{"formula": "one Sc atom on free-standing monolayer 1T-ZrS2 with one S vacancy in the upper face", "xc": "r2SCAN+rVV10", "remark": "this method missed its lab check; may not be converged", "transition-state energy for penetration relative to the free atom [eV]": -2.78, "transition-state energy for passing through the sheet, relative to bulk Sc [eV]": 1.41, "energy at the through-sheet saddle point with respect to an adatom on the defect-free sheet [eV]": 2.05}
{"formula": "IGZO", "sg": "P2/m, no. 10", "case": "F in an interstitial position next to F in an interstitial position, cation-ordered phase, lowest-total-energy configuration at each defect charge", "xc": "HSE", "remark": "not checked against measurements", "change in defect formation energy at -1.5% volumetric strain under hydrostatic deformation, charge state 0 [meV]": 296, "change in defect formation energy at +1.5% volumetric strain under hydrostatic deformation, charge state 0 [meV]": -292, "ΔE_form (-2% biaxial strain, (001) plane, q = 0) [meV]": 653, "ΔE_form (+2% biaxial strain, (001) plane, q = 0) [meV]": -563, "strain-induced shift in formation energy for charge state q = 0, uniaxial stress along [100], ε = -1% [meV]": 52, "strain-induced shift in formation energy for charge state q = 0, uniaxial stress along [100], ε = +1% [meV]": -48}
{"formula": "ZnO (P63mc) with F on 2.08% of the O sites (8.8×10²⁰ cm⁻³)", "case": "periodic array of neutral dopants, at the undoped r2SCAN lattice, no spin-orbit coupling", "xc": "TASK on r2SCAN geometries", "remark": "the same calculation in HSE06 missed its lab check", "calculated doping-induced band gap change between the host-like band edges [eV]": -0.067}
{"formula": "gaseous ClO3F⁺", "case": "doublet, cation of: fluorotrioxochlorine", "xc": "ωB97X-D3(BJ)", "shortest center-to-ligand Cl-O distance [Å]": 1.380, "center-to-ligand d_max(Cl–O) [Å]": 1.500, "Cl–F distance [Å]": 1.534, "F-Cl-O bond angle (min.) [deg]": 103, "maximum F-Cl-O angle [deg]": 107, "O-Cl-O bond angle (min.) [deg]": 108}
{"formula": "amorphous In-Ga-Zn oxide (In:Ga:Zn = 5:1:3)", "case": "O atom (bonded to 3 In and 1 Zn; 2.84 Å from the defect) at an O vacancy holding two H (charge 0; as two H on metals; the missing O was bonded to 2 In and 1 Zn; nearest metals In at 2.1 Å, In at 2.1 Å, Zn at 2.2 Å, In at 3.2 Å and Zn at 3.2 Å)", "xc": "LAK on r2SCAN geometries", "remark": "such values missed their lab check; a learned potential made the glass", "¹⁷O QCC (C_Q) [MHz]": -2.08}
{"formula": "H_i in a-In-Ga-O (In:Ga = 1:5)", "case": "simulation cell of 180 atoms, sample ID 1", "xc": "r²SCAN", "remark": "a learned potential made the glass; not checked against measurements", "mean energy over all O sites relative to the most stable form found, charge +1 [eV]": 0.87, "standard deviation of the O-site energies, all sites, +1 charge state [eV]": 0.34}
{"formula": "cyclo[CH(SiCl3)CHCHCHCH]* → cyclo[CH(SiCl2)CHCHCHCH]* + Cl* on Si-terminated tetragonal MoSi2(112)", "xc": "optB88-vdW//rev-vdW-DF2", "remark": "not checked against measurements; the surface itself rearranges", "ΔE_rxn (species adsorbed separately) [eV]": -0.94}
{"formula": "silicon at the coincidence-lattice interface of iridium (111) with the oxygen-terminated (0001) face of α-quartz SiO2", "case": "one impurity atom per 0.83 nm², near-coincidence match of 13:4 surface cells, in-plane rotation 13.9°, misfit accommodated by straining SiO2 -0.4% and -0.4%", "xc": "r²SCAN", "remark": "this method missed its lab check; an idealized interface, with no sites tried inside the SiO2; the partner has distorted; a lower, rearranged form isn't counted; the fracture surfaces are metastable; the bare oxygen-rich face may have a lower form", "Rice-Wang change in work of separation per solute atom, solute on the Ir fracture surface (negative if embrittling) [eV]": 2.22, "ΔW_sep (solute on the Ir fracture surface) [J m-2]": 0.43}
{"formula": "bare Cu(111)", "case": "Cl atom (bonded to Hf, and to Cu of the surface; one of 3 alike) of intact adsorbed HfCl4, coverage 1.14 per nm²", "xc": "r2SCAN ΔSCF on r2SCAN+rVV10 geometries", "remark": "not checked against measurements", "BE(Cl 2p3/2) + Φ(adsorbate-free surface) − BE(Cl 2p3/2, Cl bonded to Hf in HfCl4 gas) [eV]": -2.77, "initial-state contribution to the Cl 2p3/2 core-level shift relative to Cl bonded to Hf in gas-phase HfCl4, with the work function of the adsorbate-free surface added [eV]": -0.14, "screening term in ΔE_B(Cl 2p3/2) relative to Hf-bound Cl in HfCl4(g), with the adsorbate-free work function φ added to the Fermi-referenced E_B [eV]": -2.63}
{"formula": "N at the coincidence interface of Rh(111) with N-terminated wurtzite AlN(000-1)", "case": "one impurity atom per 0.75 nm², near-coincidence match of 4:3 surface cells, in-plane rotation 30°, misfit accommodated by straining AlN -0.1% and -0.1%", "xc": "GGA-PBEsol", "remark": "the same calculation in r2SCAN missed its lab check; an idealized interface, with no sites tried inside the AlN; includes a transfer of charge that parted faces wouldn't have", "solute-induced change in the work of separation per solute atom in the Rice-Wang model, solute on the AlN side after fracture (negative = embrittling) [eV]": -1.98}
{"formula": "reaction [In(C2H8N2)(H2O)4]³⁺ + C2H8N2 ⇌ [In(C2H8N2)2(H2O)2]³⁺ + 2 H2O in aqueous solution", "case": "ligand, in any protonation state: ethylenediamine", "xc": "PBE0-D3(BJ)/SMD//B3LYP-D4 with 12 explicit outer waters", "remark": "the same calculation in ωB97M-V/SMD missed its lab check; the method's mean absolute error on like measurements is 2.2 log units; a structure keeps a stray imaginary mode", "log10 K_assoc at T = 25 °C": 11.5}
{"formula": "a-Al2O3 (7.2 OH/nm²)", "case": "reaction [C6H5S]* + MoO2Cl2 → Cl* + [C6H5S]MoO2Cl at a full inhibitor layer of benzenethiol (bound by PhSH + OH* → C6H5S* + H2O; 2.7 per nm²), A = 1.11 nm² per cell", "xc": "HSE06-D3(BJ)//r2SCAN+rVV10", "remark": "not checked against measurements; one patch of a glass that a learned potential made; the slab has a lower form", "reaction energy before product desorption, relative to the separated reactants [eV]": -1.71, "reaction energy between isolated reactants and isolated products [eV]": -0.09}
{"formula": "monoclinic hafnia", "case": "Mo replacing Hf, charge -3, spin 1/2, about C1 symmetry, nucleus: Mo with 5 O at 2.04 to 2.27 Å and 1 Hf at 2.74 Å, part of the defect and with the most spin", "xc": "DD-PBE0 on HSE06 geometries", "remark": "transition-metal guests' couplings missed their lab check; this charge is never the stable one; the orbital term is left out, and may be large", "isotropic ⁹⁵Mo hyperfine coupling a [MHz]": 112, "axial ⁹⁵Mo hyperfine coupling b (A∥ = a + 2b) [MHz]": 23.5}
{"formula": "antipolar orthorhombic (Pbca) HfO2 with uncompensated vacancies on 3.12% of the O sites", "case": "clamped to the polar phase's (111) plane at -2% biaxial strain, in its own lowest orientation, Hf32O62 cell", "xc": "r2SCAN+rVV10", "remark": "not checked against measurements", "energy above the polar Pca2_1 film [meV per formula unit]": -26.6}
{"formula": "titanium monosilicide(101) surface", "sg": "Pnma, no. 62", "case": "outer planes as cut: Ti/Ti/TiSi/Si at depths of 0.0/0.4/1.4/1.8 Å, axes: 6.5 × 3.6 × 5.0 Å", "xc": "r2SCAN+rVV10//rev-vdW-DF2", "remark": "not checked against measurements", "surface energy (at mid-range chemical potentials) [J m-2]": 3.16}
{"formula": "Al(C2H5)3Cl(a) → Al(C2H5)2Cl(a) + C2H5(a) at the Al-terminated Al3Ta(110) surface", "xc": "RPBE//rev-vdW-DF2", "remark": "this method puts whole depositions too far uphill", "ΔE_rxn (species adsorbed separately) [eV]": -0.37}
{"formula": "thermal ALD of RuSi on Ru/Si-terminated CsCl-type RuSi(110) from Ru(dmbd)(CO)3, then SiH4, then H2", "case": "doses: 10 Pa for 2 s then 100 Pa for 10 s then 100 Pa for 10 s, with 5 s purges, dmbd: 2,3-dimethylbutadiene", "xc": "a mean-field microkinetic model on r2SCAN+rVV10//rev-vdW-DF2 (worse than guessing on published processes)", "remark": "this model missed its lab check; growth from the precursor alone may be false; the model has no sink for the precursor's carbon, so any that stays limits growth; self-limited growth, off the film's composition, with solid SiC favoured", "net Ru loading per cycle at T = 400 °C [atoms/nm²]": 2.3, "net Si loading per cycle at T = 400 °C [atoms/nm²]": 3.5}
{"formula": "Hacac adsorbed on Al/Ir-terminated IrAl(110)", "case": "Hacac: acetylacetone (enol)", "xc": "rev-vdW-DF2", "nearest surface Al distance from adsorbate O [Å]": 1.86, "nearest surface Ir distance from adsorbate C [Å]": 2.16, "longest carbon-carbon bond length in the adsorbate [Å]": 1.52, "longest C-O bond length in the adsorbate [Å]": 1.52}
{"formula": "bare W(100)", "case": "one impact of a neutral 25 eV He atom, incident along the normal, on a line that passes 0.81 Å from W at the top and 1.67 Å from W 1.5 Å below the top, slab at 0 K, depths below the host's highest atom, negative above it", "xc": "r2SCAN molecular dynamics", "remark": "one trajectory, not a mean", "potential energy gain after 48 fs [eV]": 2.28, "potential energy gain after 91.5 fs [eV]": 4.17, "potential energy gain after 175.5 fs [eV]": 4.74}
{"formula": "elementary step N2H4* + Cl* ⟶ NH2NH* + HCl* on Cl-precovered Rh(111) at 6.0 Cl per nm²", "case": "in-plane cell area 1.01 nm²", "xc": "rev-vdW-DF2", "remark": "not checked against measurements", "ΔE_rxn (species adsorbed separately) [eV]": 0.88}
{"formula": "cleavage of the Si–C bond in Si(OH)F2-CH2SiH3 (model cluster for SiC or SiCO) by aqueous HF2⁻", "case": "1 M etchant, 3 more waters treated explicitly, associative channel", "xc": "DLPNO-CCSD(T)/CBS//B3LYP-D4 plus ωB97M-V/SMD solvation", "remark": "this method missed its lab check", "Gibbs free energy of the third intermediate (adduct) relative to the separated reactants at 25 °C [kJ/mol]": 10.3, "Gibbs energy of the fourth transition state relative to the separated reactants (Si-C breaks and H transfer, 25 °C) [kJ/mol]": 113.4, "Gibbs free energy of the product complex relative to the separated reactants at 25 °C [kJ/mol]": -103.4}
{"formula": "2H-MoSe2 (P63/mmc) with Re on 2% of the Mo sites (3.2×10²⁰ cm⁻³)", "case": "bulk layered crystal, periodic array of neutral dopants, at the undoped r2SCAN+rVV10 lattice, no spin-orbit coupling", "xc": "LAK on r2SCAN+rVV10 geometries", "remark": "not checked against measurements", "magnetic moment per dopant atom [μ_B]": 0.54, "Re local moment [μ_B]": 0.27, "spin moment on the atoms adjacent to Re [μ_B]": 0.01}
{"formula": "cleavage of the CH–H bond in gas-phase CH2", "xc": "PBE0-D3(BJ)//ωB97X-D3(BJ)", "remark": "not checked against measurements", "D_0 [eV]": 4.50}
{"formula": "rutile tin dioxide", "sg": "P42/mnm, no. 136", "case": "Cu in an interstitial position, ground-state configuration along the migration path", "xc": "GGA-PBEsol", "remark": "not checked against measurements", "minimum eigenvalue of the elastic dipole tensor P(q = +1), electron chemical potential at the VBM (positive for a defect that expands the host) [eV]": 9.8, "intermediate principal double-force moment of the defect (elastic dipole, positive = expansive), charge +1, Fermi level at the top of the valence band [eV]": 11.1, "highest principal component of the elastic dipole tensor, P_max (charge state +1, Fermi level at the valence band maximum, positive for expansion of the host) [eV]": 15.7}
{"formula": "zirconium nitride", "sg": "Fm-3m, no. 225", "case": "freestanding 0.23 nm thick membrane with (100) surface orientation, made, 1-atomic-layer slab, [001] transport direction, 300 K", "xc": "PBEsol + non-self-consistent spin-orbit coupling on rescaled r2SCAN geometries", "remark": "not checked against measurements; a slightly lower magnetic state may exist", "width-normalized ballistic conductance at ΔE_F = -0.2 eV [G₀/nm]": 3.42, "width-normalized ballistic conductance at ΔE_F = -0.1 eV [G₀/nm]": 4.04, "width-normalized ballistic conductance at ΔE_F = +0.1 eV [G₀/nm]": 4.96, "width-normalized ballistic conductance at ΔE_F = +0.2 eV [G₀/nm]": 5.36}
{"formula": "bare RuAl(110)", "case": "O atom (in C2CoNO3; bonded to C, and to Ru of the surface) of reacted Co(CO)3(NO) (split into C2CoNO3 (on Al and Ru) and CO (on Ru)), coverage 1.00 per nm²", "xc": "PBEsol ΔSCF on r2SCAN+rVV10 geometries", "remark": "its lab check passed, but had no case like this; other products may be lower", "O 1s BE (vs. E_F, one-point calibration to experiment) [eV]": 531.05}
{"formula": "monoclinic (P21/c) HfO2 with Y on 6.25% of the cation sites and compensating vacancies on 1.56% of the O sites", "case": "stress-free, one quasi-random Hf30Y2O63 cell", "xc": "r2SCAN+rVV10", "smallest of the three pseudocubic lattice parameters [Å]": 5.112, "intermediate-length cell edge in the pseudocubic setting [Å]": 5.199, "length of the longest pseudocubic cell edge [Å]": 5.276}
{"formula": "gas-phase dissociative electron attachment e⁻ + AlH(NEtMe2) → Al(NEtMe2) + H⁻", "xc": "r2SCAN-D4//ωB97X-D3(BJ)", "remark": "not checked against measurements", "E_th (thermochemical, 0 K) [eV]": 2.31}
{"formula": "aqueous half-reaction [Sb(OH)4(H2O)2]⁺ + 2 H⁺ + 2 e⁻ ⇌ [Sb(OH)2(H2O)2]⁺ + 2 H2O", "xc": "PBE0-D3(BJ)/SMD//B3LYP-D4 with no outer waters", "remark": "the same calculation in ωB97M-V/SMD missed its lab check; the method's mean absolute error on like measurements is 0.38 V", "standard reduction potential vs. SHE [V]": 0.88}
{"formula": "D024 ZrPt3", "sg": "P63/mmc, no. 194", "case": "structure optimized with r2SCAN", "xc": "r2SCAN + Boltzmann transport with a constant mean free path", "remark": "this method missed its lab check; the bands' parts of the mean Hall coefficient nearly cancel, so unequal scattering could change even its sign; so anisotropic that a polycrystal's value can lie far from the mean", "apparent carrier density 1/(e·abs(⟨R_H⟩)) at 295 K [×10²² cm⁻³]": 1.38, "Hall mobility at 295 K normalized to a 1 nm mean free path [cm² V⁻¹ s⁻¹]": 0.745}
{"formula": "ferroelectric lithium niobate", "case": "Ga replacing Li", "xc": "DD-RSH-CAM", "(2+/+) level relative to the valence band maximum [eV]": 5.17, "(2+/+) level's depth below the conduction band minimum [eV]": 1.12}
{"formula": "otherwise H-covered Si(001)-(2×1) with SB steps (nonrebonded)", "case": "reaction Si3H8(g) → Si2H5* + SiH3* (dissociative adsorption) at two neighbouring atoms of a step's edge (bare Si and bare Si), A = 4.73 nm² per surface cell", "xc": "transition-state theory on r2SCAN+rVV10", "remark": "this method missed its lab check on barriers; a spin crossing wasn't calculated", "log₁₀ of the rate of crossing the barrier from the gas, per free site, in s⁻¹, at p = 1 Torr and T = 400 °C": -1.1, "log₁₀ of the rate of crossing the barrier from the gas, per free site, in s⁻¹, at p = 1 Torr and T = 600 °C": -0.7, "log₁₀ of the rate of crossing the barrier from the gas, per free site, in s⁻¹, at p = 1 Torr and T = 800 °C": -0.4, "log₁₀ of the rate of crossing the barrier from the gas, per free site, in s⁻¹, at p = 1 Torr and T = 1000 °C": -0.2, "log₁₀ of the first-order rate constant for reaction from the adsorbed state, in s⁻¹, at 400 °C": 7.6, "log₁₀ of the first-order rate constant for reaction from the adsorbed state, in s⁻¹, at 600 °C": 8.5}